- quartz (SiO2) in P3_221, S–Mg defect pair (S_O–Mg_Si), charge 0, atom: Mg with 4 O at 1.85 to 2.20 Å, part of the defect: PBEsol ΔSCF on r2SCAN geometries (remark: such values missed their lab check, which had only other elements; the frozen core may make Mg's shifts 10 to 20% too large) core-level Mg 2p binding-energy shift (relative to Mg on Si's site at charge -2) 3.88 eV
- atomic N adsorbed on Ir(111), with a quarter layer of O in fcc hollows (2×2), coverage of 0.98 nm⁻²: rev-vdW-DF2 shortest bond from adsorbate N to surface Ir 1.93 Å
- baddeleyite-type HfO2, Ag at an interstitial site (Ag_i), total magnetic moment 0 μB for q = +3 and 1 μB for q = +2: HISS (remark: such values missed their lab check) relaxation energy (charge +3, from the geometry of charge +2) 1.18 eV, Huang Rhys factor (charge +3, from the geometry of charge +2) 23, effective phonon energy (charge +3, along the +3/+2 configuration coordinate) 45 meV, relaxation energy (charge +2, from the geometry of charge +3) 1.32 eV, Huang Rhys factor (charge +2, from the geometry of charge +3) 28, effective phonon energy (charge +2, along the +3/+2 configuration coordinate) 43 meV
- amorphous In-Ga-Zn-O (In:Ga:Zn = 2:1:1), O atom (bonded to 1 In and 4 Zn; to 1 In and 3 Zn without the defect; 3.06 Å from the defect) at an O vacancy holding one H (charge -1; as H on metal; the missing O was bonded to 3 In and 1 Zn; nearest metals In at 2.0 Å, In at 2.1 Å, Zn at 2.3 Å, In at 2.5 Å and Zn at 3.3 Å): HSE06 on r2SCAN geometries (remark: such values missed their lab check; a learned potential made the glass; it may ionize in a larger cell; metals trap two of the electrons, and in HSE06 such forms are almost never as stable as charge +1; includes a lasting rearrangement of the glass) quadrupole coupling C_Q of ¹⁷O 1.83 MHz
- amorphous oxide of In and Zn in the atomic ratio 1:1, O atom (bonded to 2 In and 2 Zn; 3.56 Å from the defect) at an O vacancy (charge +2; the missing O was bonded to 1 In and 3 Zn; nearest metals Zn at 1.9 Å, In at 2.1 Å, Zn at 2.2 Å, Zn at 3.1 Å and Zn at 3.2 Å): LAK on r2SCAN geometries (remark: such values missed their lab check; a learned potential made the glass) quadrupole coupling C_Q of ¹⁷O 1.02 MHz
- Ta(NtBu)(NEt2)3 adsorbed on a free sheet of graphene, associative (non-dissociative) adsorption at 0.68 nm⁻²: r2SCAN+rVV10 net Bader charge on the adsorbate 0.00 e, work function change on adsorption -0.09 eV
- amorphous oxide of In and Zn in the atomic ratio 5:1, In atom (bonded to 6 O; 3.96 Å from the defect) at interstitial H (charge -1; as H on metal; nearest metals In at 1.9 Å, In at 2.0 Å, In at 2.7 Å, In at 2.9 Å and In at 3.4 Å): r²SCAN (remark: not checked against measurements; a learned potential made the glass; usually not the lowest form at this charge; includes a lasting rearrangement of the glass; without the cell's charged background, about 0.2 eV higher per unit of positive charge; with the core hole its sign may differ) initial-state In 1s binding-energy shift (relative to its element's mean in the defect-free film) -0.44 eV, initial-state In 1s binding-energy shift (relative to the same atom without the defect) -0.01 eV
- amorphous HfO2 on monolayer MoS2, Hf atom (bonded to 6 O at 1.98 to 2.28 Å; 2.7 Å from the defect's centre; 2.3 Å into the amorphous HfO2 from the interface) at interstitial H (charge +1; 0.2 Å into the amorphous HfO2 from the interface) in a stack: r2SCAN ΔSCF on HSE06+D3(BJ) geometries (remark: atoms' shifts narrowly missed their lab check; one small model of the interface; the frozen core made Hf's shifts 21% too large in test molecules) core-level Hf 4f binding-energy shift (relative to the same atom without the defect) 0.61 eV